Relaxed structures from a DFT study of interstitial Zn near the interface of amorphous HfO2 on amorphous In3GaZn2O8

They can include metastable forms and reference structures, such as a clean host or a free molecule. Learned potentials proposed many of the starting structures, and made any amorphous part.

A periodic cell (Ga10Hf40In30O160Zn21, charge +2), relaxed in r2SCAN:
261
Lattice="11 0 0 0 11 0 0 0 26.6804" pbc="T T T"
O 4.323 5.709 0.318
In 1.723 9.247 0.314
O 5.087 10.958 0.52
Ga 0.841 4.069 0.748
O 3.478 8.238 0.728
O 10.499 5.37 0.898
In 9.629 1.816 0.98
Zn 5.082 1.843 1.083
O 0.398 7.766 1.137
O 6.996 5.261 1.42
Zn 6.902 7.359 1.443
O 7.425 9.642 1.495
O 8.849 7.318 1.584
In 9.625 9.361 1.829
O 0.57 2.603 1.908
O 0.713 10.185 1.946
O 1.934 5.022 2.002
In 4.855 9.481 2
In 1.85 0.942 2.098
In 3.662 6.461 2.118
In 8.878 5.243 2.338
Zn 7.238 0.373 2.364
O 3.57 2.138 2.407
Ga 0.74 6.441 2.42
O 9.249 0.378 2.494
O 6.417 2.229 2.525
Zn 5.94 4.082 2.487
O 9.133 3.178 2.756
O 5.383 7.574 2.762
O 3.135 10.385 2.976
Zn 3.033 3.762 3.326
O 2.131 7.312 3.298
O 4.598 4.989 3.476
O 5.794 10.665 3.574
O 10.514 5.879 3.667
Zn 4.29 0.862 3.817
In 1.568 9.209 3.779
O 10.287 9.057 3.913
Zn 7.763 2.411 3.977
In 10.981 3.408 3.977
O 0.71 1.272 4.229
O 7.888 5.605 4.224
In 9.972 0.106 4.537
In 5.768 6.561 4.673
In 9.245 7.346 4.694
O 1.857 3.867 4.833
O 8.025 0.661 4.945
O 7.285 8.069 4.879
In 6.656 9.914 5.364
O 3.524 1.372 5.451
O 9.781 3.639 5.639
O 7.049 3.069 5.667
O 3.862 6.878 5.736
Ga 8.074 4.632 5.844
O 1.88 9.164 5.833
In 1.56 1.322 6.204
In 2.614 5.235 6.234
O 6.308 5.464 6.348
O 4.753 9.698 6.365
O 10.732 0.079 6.518
O 9.886 7.98 6.555
Ga 3.408 8.422 6.617
Ga 4.255 0.42 6.863
Zn 5.485 3.561 6.855
In 7.637 1.425 6.963
Zn 0.32 9.194 6.983
O 7.497 10.351 7.222
O 5.574 1.551 7.407
O 8.809 5.354 7.412
O 0.993 5.566 7.437
O 3.806 4.175 7.507
In 10.546 4.012 7.668
O 2.715 0.365 7.837
O 0.854 2.329 7.921
Ga 9.127 7.095 7.934
O 9.08 2.325 8.092
Zn 6.442 6.03 8.147
O 2.976 8.087 8.426
In 10.339 0.589 8.56
O 7.53 7.579 8.747
O 6.358 4.045 8.778
O 0.532 9.752 8.874
Zn 1.391 6.686 8.979
In 7.044 9.7 9.114
O 10.389 7.032 9.277
Zn 5.419 1.306 9.413
Zn 2.11 2.054 9.372
In 2.644 9.951 9.452
In 4.354 4.441 9.55
O 4.929 10.382 9.595
O 7.285 1.156 9.714
O 9.086 10.033 9.735
In 8.018 3.338 9.767
O 10.028 4.263 9.794
O 5.328 6.391 9.752
O 3.998 2.439 9.889
O 2.674 5.638 10.173
Ga 10.523 8.79 10.268
O 10.449 1.228 10.51
In 3.734 7.379 10.625
O 2.297 0.525 10.726
O 1.308 7.903 10.737
Ga 9.779 5.923 10.784
In 6.981 7.071 11.034
O 1.653 3.014 11.175
O 7.985 5.269 11.17
O 6.607 9.1 11.152
In 8.563 0.565 11.256
O 9.15 7.671 11.332
In 10.613 3.061 11.594
O 3.488 9.16 11.594
Ga 5.11 10.13 11.568
Zn 0.761 0.381 11.839
O 8.5 2.696 11.777
In 3.561 1.946 11.931
O 4.049 4.086 12.077
In 2.05 4.856 12.059
O 10.829 9.684 12.065
O 5.425 0.894 12.228
O 10.868 5.257 12.171
O 5.237 6.829 12.455
In 1.366 8.337 12.787
Zn 8.095 4.243 12.906
O 8.069 10.688 13.039
O 10.792 1.502 13.146
In 9.127 8.792 13.103
Ga 4.984 5.162 13.194
O 2.599 0.967 13.537
O 2.22 6.47 13.467
O 5.191 9.861 13.673
O 6.412 4.177 13.755
O 1.24 3.9 13.921
O 10.682 7.556 13.923
Zn 5.793 8.025 13.944
O 7.658 7.679 13.999
Hf 6.359 0.429 14.173
Zn 3.375 10.358 14.326
O 9.275 4.627 14.396
Hf 0.088 5.638 14.352
Hf 1.183 2.034 14.625
Zn 9.777 0.735 14.683
O 2.233 8.771 14.715
O 4.327 5.329 14.957
O 5.227 1.961 15.06
O 8.067 0.5 15.378
Hf 3.1 6.952 15.384
O 0.464 10.942 15.374
Zn 8.29 6.75 15.504
O 10.478 2.449 15.7
Hf 5.825 3.942 15.707
O 4.858 7.989 15.674
O 1.546 5.765 16.002
O 2.503 2.33 16.157
O 10.021 6.034 16.227
O 5.859 10.805 16.176
O 6.951 5.5 16.345
O 3.128 10.727 16.289
O 7.5 2.869 16.357
Hf 9.278 3.907 16.385
Hf 1.376 9.76 16.625
Hf 4.34 1.25 16.802
O 7.616 7.992 17.022
Hf 5.784 8.977 17.163
Hf 7.772 0.983 17.288
O 4.643 3.441 17.284
O 2.444 7.811 17.319
O 10.747 8.355 17.357
O 0.123 4.194 17.611
Hf 0.531 6.507 17.624
O 9.452 10.747 17.648
Hf 1.978 3.354 17.762
O 9.239 2.139 18.235
O 8.636 4.714 18.186
O 5.936 1.341 18.304
Hf 7.078 6.066 18.298
Hf 8.985 8.88 18.33
O 5.285 7.456 18.433
O 4.455 9.978 18.534
O 7.198 10.075 18.525
O 1.291 10.727 18.463
O 3.328 1.967 18.68
O 0.892 2.225 19.101
O 2.265 4.917 19.06
Hf 10.47 0.616 19.194
O 5.947 4.876 19.285
Hf 5.232 3.06 19.367
Hf 10.037 3.72 19.409
Hf 3.619 8.229 19.365
O 10.694 5.922 19.507
O 8.337 7.235 19.475
O 1.456 7.842 19.737
Hf 2.491 0.633 20.036
O 9.988 9.555 19.986
Hf 5.899 10.754 20.04
O 6.769 2.525 20.52
O 4.484 1.067 20.729
O 9.778 1.965 20.681
Zn 2.304 3.53 20.684
O 8.71 4.533 20.71
Hf 1.481 6.041 20.673
O 3.589 6.707 20.722
O 2.702 9.745 20.771
O 5.08 9.09 20.905
O 0.614 0.238 20.995
O 4.184 3.722 21.087
O 0.463 4.001 21.109
Hf 9.248 6.387 21.132
Hf 0.644 9.161 21.232
O 7.303 10.706 21.423
O 2.249 1.91 21.74
O 0.033 7.053 21.898
Hf 7.524 3.505 22.004
O 7.997 7.625 22.104
Hf 0.125 2.057 22.192
Hf 4.386 5.571 22.27
O 6.379 5.186 22.355
O 2.214 5.644 22.524
Hf 3.896 9.133 22.588
Hf 4.215 2.093 22.693
Hf 8.17 9.543 22.686
O 1.945 8.562 22.816
O 10.194 9.442 22.803
O 4.202 0.025 23.125
O 8.827 5.338 23.076
O 6.215 2.352 23.241
O 9.005 2.564 23.232
O 4.815 7.372 23.265
O 4.03 4.04 23.586
O 0.573 0.656 23.742
O 0.478 3.238 23.836
Hf 7.251 6.583 23.821
Hf 1.345 6.885 23.871
O 7.257 8.648 24.282
O 8.611 10.913 24.27
Hf 9.762 4.195 24.54
O 3.24 1.823 24.562
Hf 7.541 1.676 24.695
Hf 10.485 10.22 24.746
O 3.753 9.175 24.849
O 6.13 0.196 24.933
O 10.922 5.903 24.905
O 5.739 5.765 24.985
O 2.817 6.287 25.022
Hf 4.122 0.088 25.296
Hf 1.19 1.871 25.304
O 0.585 8.487 25.258
O 8.037 3.52 25.405
O 8.391 6.274 25.494
Hf 3.876 4.276 25.582
Hf 4.486 7.368 25.629
Hf 7.263 9.887 26.116
O 10.851 0.539 26.224
O 10.592 3.096 26.194
O 9.277 9.139 26.233
O 5.306 3.108 26.333
O 2.171 3.502 26.276
Zn 6.764 4.657 26.299
Hf 10.015 7.097 26.377
O 2.389 0.294 26.513
O 7.939 0.973 26.636
O 6.055 8.255 26.568

A periodic cell (Ga10Hf40In30O160Zn21, charge +2), relaxed in r2SCAN:
261
Lattice="11 0 0 0 11 0 0 0 26.6804" pbc="T T T"
O 4.268 5.65 0.334
In 1.683 9.231 0.304
O 5.047 10.956 0.542
O 3.434 8.208 0.732
Ga 0.798 4.061 0.773
O 10.45 5.347 0.874
In 9.578 1.798 0.98
Zn 5.037 1.841 1.096
O 0.385 7.732 1.12
O 6.966 5.26 1.436
Zn 6.89 7.354 1.49
O 7.421 9.631 1.491
O 8.833 7.302 1.573
In 9.584 9.351 1.816
O 0.531 2.586 1.917
O 0.666 10.17 1.927
O 1.889 5.006 2.027
In 4.821 9.453 1.99
In 1.802 0.93 2.138
In 3.63 6.431 2.134
Zn 7.198 0.37 2.329
In 8.851 5.231 2.337
O 3.53 2.121 2.415
Ga 0.712 6.433 2.427
O 9.214 0.373 2.495
O 6.383 2.222 2.531
Zn 5.907 4.074 2.488
O 9.101 3.169 2.761
O 5.346 7.555 2.775
O 3.1 10.369 2.954
Zn 3.011 3.739 3.342
O 2.099 7.301 3.305
O 4.571 4.967 3.493
O 5.767 10.648 3.549
O 10.482 5.871 3.663
In 1.517 9.201 3.739
Zn 4.261 0.832 3.813
O 10.245 9.046 3.898
Zn 7.726 2.414 3.981
In 10.959 3.394 3.978
O 0.692 1.242 4.215
O 7.865 5.596 4.235
In 9.933 0.097 4.521
In 5.753 6.553 4.678
In 9.22 7.338 4.691
O 1.829 3.864 4.837
O 7.99 0.667 4.943
O 7.268 8.072 4.855
In 6.638 9.914 5.341
O 3.502 1.355 5.449
O 9.766 3.631 5.636
O 7.03 3.082 5.681
O 3.829 6.886 5.672
O 1.852 9.252 5.775
Ga 8.064 4.636 5.861
In 1.544 1.235 6.194
In 2.603 5.242 6.217
O 4.739 9.7 6.329
O 6.306 5.497 6.378
O 10.687 0.061 6.492
Ga 3.367 8.443 6.53
O 9.884 7.956 6.551
Ga 4.244 0.411 6.861
Zn 5.481 3.577 6.869
In 7.621 1.419 6.961
Zn 0.316 9.178 6.964
O 7.473 10.342 7.208
O 5.557 1.553 7.4
O 8.824 5.332 7.427
O 1.002 5.552 7.45
O 3.806 4.209 7.506
In 10.57 3.993 7.647
O 2.723 0.329 7.863
O 0.853 2.286 7.899
Ga 9.152 7.065 7.941
O 9.071 2.33 8.077
Zn 6.382 6.07 8.179
O 2.891 8.083 8.28
In 10.33 0.591 8.529
O 6.337 4.086 8.791
O 7.548 7.561 8.762
O 0.507 9.769 8.834
Zn 1.486 6.728 8.948
In 7.039 9.682 9.099
Zn 2.162 1.952 9.306
O 10.433 7.04 9.278
Zn 5.409 1.283 9.394
In 4.33 4.469 9.549
In 2.643 9.816 9.474
O 4.957 10.35 9.613
O 7.277 1.175 9.692
In 8.01 3.355 9.736
O 9.071 10.034 9.718
O 10.039 4.262 9.772
O 5.297 6.442 9.835
O 4.01 2.445 9.867
O 2.674 5.661 10.217
Ga 10.529 8.813 10.228
O 10.45 1.212 10.479
O 2.34 0.461 10.695
O 1.404 8.044 10.665
Ga 9.807 5.923 10.759
In 7.025 7.086 11.014
In 3.77 7.247 11.045
In 8.553 0.565 11.223
O 1.678 2.973 11.155
O 8.015 5.273 11.165
O 6.692 9.128 11.19
O 9.184 7.671 11.327
In 10.624 3.053 11.518
Ga 5.171 10.129 11.569
O 8.506 2.693 11.738
O 3.561 9.17 11.7
Zn 0.787 0.398 11.79
In 3.584 1.922 11.891
O 10.84 9.703 12.034
O 4.099 4.077 12.07
In 2.069 4.795 12.073
O 10.906 5.266 12.14
O 5.457 0.889 12.253
O 5.4 6.805 12.554
In 1.395 8.376 12.738
Zn 8.088 4.214 12.875
O 10.824 1.539 13.086
In 9.172 8.811 13.082
O 8.167 10.757 13.076
Ga 5.027 5.119 13.221
O 2.576 6.587 13.2
O 2.611 0.984 13.5
O 5.284 9.853 13.706
O 6.451 4.154 13.819
O 1.259 3.934 13.925
O 10.763 7.55 13.853
Zn 5.886 8.037 14.049
O 7.753 7.76 14.091
Hf 6.406 0.435 14.204
Zn 3.436 10.369 14.216
Hf 0.022 5.622 14.302
O 9.271 4.582 14.363
Zn 9.747 0.726 14.552
Hf 1.176 2.033 14.597
O 2.281 8.775 14.657
O 4.354 5.311 14.971
O 5.275 1.973 15.092
Hf 3.179 6.976 15.292
O 0.445 10.912 15.253
O 8.095 0.516 15.418
O 10.459 2.405 15.642
Zn 8.317 6.817 15.597
Hf 5.862 3.957 15.762
O 1.531 5.907 15.793
O 4.916 8.001 15.767
O 2.519 2.343 16.11
O 10.017 6.017 16.182
O 3.149 10.748 16.152
O 5.886 10.784 16.206
O 7.531 2.895 16.407
Hf 9.331 3.899 16.36
O 6.952 5.545 16.384
Hf 1.386 9.732 16.468
Hf 4.356 1.216 16.762
O 7.667 8.053 17.097
Hf 7.871 1.01 17.323
O 4.566 3.511 17.316
O 2.487 7.775 17.265
O 10.812 8.332 17.349
Hf 5.841 9.027 17.277
O 0.216 4.204 17.463
Hf 0.607 6.425 17.577
Hf 2.155 3.444 17.69
O 9.539 10.75 17.679
O 9.352 2.134 18.247
O 8.724 4.716 18.168
O 1.443 10.742 18.245
O 6.002 1.382 18.271
Hf 7.169 6.05 18.343
Hf 9.102 8.894 18.37
O 5.385 7.435 18.503
O 4.264 9.916 18.466
O 3.401 1.875 18.651
O 2.21 5.29 18.668
O 7.238 10.138 18.672
O 1.016 2.389 19.007
Hf 3.514 7.923 19.142
Hf 10.733 0.57 19.168
O 6.086 4.783 19.322
Hf 5.245 3.023 19.351
Hf 10.18 3.702 19.358
O 10.711 5.886 19.486
O 8.416 7.228 19.515
Hf 2.998 0.068 19.708
O 1.462 7.843 19.821
O 10.15 9.617 19.956
Hf 6.458 0.175 20.343
O 6.802 2.335 20.528
Zn 2.255 3.077 20.502
O 3.647 6.479 20.542
Hf 1.523 5.928 20.637
O 10.136 1.871 20.661
O 8.809 4.387 20.708
O 3.424 9.326 20.723
O 4.553 1.003 20.764
O 1.202 10.968 20.77
O 4.078 3.655 20.969
O 0.619 4.05 21.026
Hf 9.293 6.296 21.156
O 8.089 0.069 21.348
Hf 0.629 9.093 21.341
O 5.998 9.683 21.756
O 0.069 6.963 21.915
Hf 7.559 3.462 22.029
O 2.2 1.999 22.056
O 8.065 7.578 22.126
Hf 4.382 5.511 22.188
Hf 0.215 2.102 22.332
O 6.388 5.101 22.328
O 2.285 5.697 22.508
Hf 7.959 9.546 22.628
Hf 4.119 2.078 22.73
Hf 4.14 9.15 22.652
O 2.043 8.596 22.8
O 10.139 9.397 22.781
O 8.801 5.256 23.042
O 4.912 7.287 23.135
O 4.036 0.071 23.214
O 6.223 2.295 23.203
O 8.983 2.564 23.274
O 4.061 4.026 23.557
O 0.529 0.652 23.756
Hf 7.223 6.547 23.796
Hf 1.382 6.915 23.843
O 0.44 3.306 23.909
O 7.19 8.571 24.326
O 8.519 10.845 24.263
Hf 9.699 4.243 24.616
Hf 7.511 1.651 24.697
O 3.263 1.906 24.696
Hf 10.407 10.181 24.707
O 3.865 9.128 24.845
O 6.084 0.177 24.935
O 10.94 5.927 24.886
O 5.74 5.761 25.016
O 2.833 6.274 25.002
O 0.576 8.501 25.239
Hf 4.084 0.088 25.33
Hf 1.147 1.849 25.366
O 7.992 3.485 25.448
O 8.428 6.173 25.443
Hf 3.826 4.215 25.557
Hf 4.485 7.313 25.684
Hf 7.226 9.85 26.104
O 10.789 0.504 26.207
O 10.549 3.061 26.219
O 9.244 9.098 26.21
O 2.113 3.5 26.304
Zn 6.714 4.625 26.328
O 5.28 3.107 26.356
Hf 10.01 7.086 26.355
O 2.332 0.265 26.502
O 7.897 0.934 26.64
O 6.015 8.245 26.645

A periodic cell (Ga10Hf40In30O160Zn21, charge +2), relaxed in HSE06:
261
Lattice="11 0 0 0 11 0 0 0 26.6804" pbc="T T T"
O 4.3 5.761 0.285
In 1.715 9.29 0.322
O 5.018 10.995 0.52
Ga 0.854 4.061 0.72
O 3.477 8.288 0.687
O 10.501 5.36 0.864
In 9.65 1.813 0.977
Zn 5.001 1.853 1.119
O 0.396 7.789 1.117
O 7.013 5.295 1.406
Zn 6.894 7.399 1.438
O 8.854 7.329 1.544
O 7.437 9.652 1.454
In 9.61 9.373 1.811
O 0.564 2.626 1.913
O 1.946 5.054 1.93
In 4.803 9.523 1.988
O 0.707 10.213 1.952
In 3.666 6.511 2.082
Zn 7.217 0.391 2.312
In 1.765 0.98 2.342
In 8.879 5.259 2.329
Zn 5.943 4.103 2.436
Ga 0.737 6.437 2.377
O 9.24 0.386 2.487
O 3.522 2.135 2.471
O 6.405 2.249 2.514
O 5.363 7.626 2.737
O 9.137 3.201 2.755
O 3.097 10.388 3.002
O 2.121 7.323 3.242
Zn 3.034 3.833 3.29
O 4.612 5.037 3.415
O 5.775 10.682 3.545
O 10.502 5.912 3.624
In 1.521 9.181 3.745
Zn 4.267 0.851 3.875
O 10.242 9.067 3.888
Zn 7.745 2.432 3.974
In 10.964 3.461 4.004
O 7.903 5.629 4.228
O 0.661 1.294 4.268
In 9.921 0.104 4.532
In 5.74 6.588 4.661
In 9.212 7.36 4.681
O 1.838 3.999 4.756
O 7.256 8.097 4.835
O 7.992 0.676 4.938
In 6.622 9.927 5.342
O 3.45 1.314 5.502
O 9.774 3.671 5.643
O 7.042 3.098 5.674
O 3.811 6.91 5.666
O 1.823 9.254 5.771
Ga 8.062 4.656 5.856
In 2.584 5.268 6.231
In 1.519 1.139 6.263
O 6.304 5.521 6.338
O 4.723 9.709 6.323
O 10.658 0.038 6.503
O 9.872 7.921 6.544
Ga 3.345 8.46 6.542
Ga 4.236 0.4 6.923
Zn 5.487 3.595 6.881
In 7.601 1.434 6.957
Zn 0.29 9.159 6.988
O 7.436 10.368 7.204
O 5.544 1.574 7.39
O 8.801 5.314 7.44
O 3.817 4.267 7.495
O 0.993 5.521 7.472
In 10.555 3.976 7.668
O 2.708 0.282 7.906
O 0.834 2.258 7.912
Ga 9.133 7.043 7.942
O 9.067 2.311 8.059
Zn 6.351 6.059 8.162
O 2.819 8.106 8.27
In 10.283 0.581 8.559
O 7.521 7.559 8.73
O 6.32 4.092 8.795
O 0.452 9.771 8.855
Zn 1.454 6.723 8.976
In 7.017 9.665 9.087
O 10.396 7.026 9.285
Zn 5.41 1.338 9.411
Zn 2.115 1.945 9.357
In 4.292 4.478 9.544
In 2.587 9.792 9.53
O 5.004 10.403 9.563
O 7.278 1.27 9.71
In 8.003 3.369 9.742
O 9.019 10.05 9.729
O 10.014 4.245 9.782
O 5.254 6.427 9.817
O 3.972 2.468 9.878
O 2.645 5.671 10.243
Ga 10.48 8.808 10.256
O 10.411 1.206 10.507
O 2.302 0.459 10.736
O 1.311 8.057 10.704
Ga 9.779 5.912 10.773
In 6.987 7.06 10.97
In 3.763 7.204 11.106
In 8.507 0.593 11.235
O 1.637 2.98 11.177
O 7.989 5.274 11.156
O 6.625 9.078 11.157
O 9.143 7.669 11.319
O 3.559 9.163 11.548
Ga 5.147 10.147 11.519
In 10.598 3.039 11.557
Zn 0.738 0.392 11.829
O 8.504 2.713 11.761
In 3.547 1.937 11.911
O 4.033 4.083 12.098
In 2.023 4.802 12.095
O 10.78 9.7 12.08
O 5.413 0.9 12.212
O 10.858 5.241 12.159
O 5.391 6.764 12.531
In 1.304 8.341 12.777
Zn 8.025 4.216 12.89
O 8.043 10.72 13.013
O 10.833 1.538 13.144
In 9.1 8.812 13.069
O 2.586 6.621 13.17
Ga 4.964 5.113 13.257
O 2.621 1.04 13.563
O 5.197 9.89 13.683
O 6.377 4.112 13.805
O 10.682 7.505 13.848
O 1.236 3.965 13.946
Zn 5.858 8.077 13.943
O 7.714 7.788 14.113
Hf 6.353 0.45 14.18
Hf 10.953 5.596 14.341
Zn 3.363 10.395 14.309
O 9.162 4.639 14.41
Zn 9.786 0.771 14.664
Hf 1.193 2.067 14.663
O 2.211 8.805 14.655
O 4.309 5.326 14.999
O 5.195 1.952 15.113
Hf 3.13 7.028 15.314
O 8.073 0.51 15.36
O 0.486 10.997 15.396
Zn 8.269 6.721 15.547
O 10.437 2.488 15.635
O 4.889 8.006 15.652
Hf 5.795 3.927 15.764
O 1.478 5.952 15.794
O 2.458 2.39 16.234
O 9.997 5.976 16.243
O 5.896 10.814 16.201
O 3.124 10.741 16.282
O 7.464 2.844 16.399
Hf 9.242 3.885 16.415
O 6.938 5.471 16.4
Hf 1.371 9.786 16.654
Hf 4.337 1.226 16.851
O 7.647 7.951 17.072
Hf 5.829 8.958 17.159
Hf 7.766 0.948 17.279
O 2.489 7.87 17.263
O 4.636 3.438 17.36
O 10.794 8.326 17.375
O 0.149 4.148 17.578
Hf 0.621 6.445 17.573
O 9.458 10.718 17.641
Hf 2.031 3.354 17.89
O 9.267 2.121 18.203
O 8.644 4.682 18.218
O 5.941 1.317 18.344
Hf 7.089 6.052 18.349
Hf 9.039 8.841 18.332
O 5.308 7.435 18.411
O 4.512 9.944 18.483
O 7.226 10.054 18.526
O 1.275 10.749 18.481
O 3.345 1.924 18.696
O 2.179 5.237 18.687
Hf 10.472 0.606 19.171
O 0.883 2.216 19.159
Hf 3.623 8.226 19.314
Hf 5.228 3.052 19.429
Hf 10.078 3.709 19.401
O 5.969 4.873 19.376
O 10.709 5.888 19.498
O 8.38 7.212 19.499
O 1.502 7.803 19.746
O 10.014 9.556 19.987
Hf 5.901 10.733 19.998
Hf 2.449 0.783 20.132
Hf 1.537 5.899 20.544
O 6.772 2.477 20.564
O 3.64 6.638 20.615
O 4.48 1.064 20.736
O 9.733 1.969 20.665
O 8.74 4.515 20.709
O 2.696 9.811 20.722
O 5.06 9.062 20.849
O 0.586 0.265 21.031
O 4.22 3.701 21.117
O 0.507 4.024 21.149
Hf 9.327 6.353 21.129
Hf 0.699 9.134 21.177
O 7.285 10.638 21.407
O 2.243 2.005 21.86
O 0.119 7.037 21.87
Hf 7.581 3.479 21.991
Hf 0.071 2.018 22.147
Hf 4.484 5.55 22.104
O 8.054 7.583 22.103
O 6.444 5.167 22.361
O 2.287 5.739 22.474
Hf 3.937 9.132 22.549
Hf 4.295 2.063 22.626
Zn 2.025 3.865 22.736
Hf 8.211 9.505 22.651
O 1.983 8.624 22.796
O 10.234 9.416 22.8
O 4.278 0.017 23.091
O 8.87 5.311 23.064
O 4.861 7.349 23.195
O 6.254 2.385 23.287
O 9.068 2.563 23.255
O 3.92 4.071 23.543
O 0.518 0.702 23.762
O 0.55 3.279 23.826
Hf 7.276 6.558 23.795
Hf 1.34 6.995 23.849
O 8.622 10.889 24.241
O 7.306 8.617 24.257
O 3.289 1.82 24.529
Hf 9.753 4.239 24.576
Hf 7.589 1.66 24.7
Hf 10.492 10.217 24.73
O 3.822 9.169 24.775
O 10.958 5.93 24.876
O 6.172 0.197 24.952
O 5.745 5.751 24.967
O 2.81 6.33 24.975
Hf 4.151 0.083 25.248
O 0.612 8.504 25.246
Hf 1.238 1.795 25.344
O 8.056 3.507 25.419
O 8.446 6.191 25.457
Hf 3.894 4.317 25.589
Hf 4.498 7.383 25.573
Hf 7.298 9.858 26.076
O 10.855 0.503 26.246
O 10.628 3.058 26.168
O 2.189 3.502 26.243
O 9.297 9.119 26.205
O 2.368 0.227 26.345
Zn 6.783 4.664 26.292
O 5.275 3.17 26.412
Hf 10.03 7.097 26.369
O 6.072 8.256 26.521
O 7.982 0.966 26.625
